Simulation summary

crystal & space group & case & functional & V/N [A^3/atom] \\
\hline
trigonal CdZn3Te4 & #156 & +2.4% biaxial strain parallel to (0001) & bond-order (force field) & 30 \\